First-principles data

compound, method, remark, upper bound on log10(k∞/s⁻¹) at 400 °C
the gas-phase reaction Ga(allyl)Cl2 → GaCl2 + allyl, a collision-limit estimate on CCSD(T)//PBE0-D3(BJ), not checked against measurements; the program warned about an electronic state, -1.2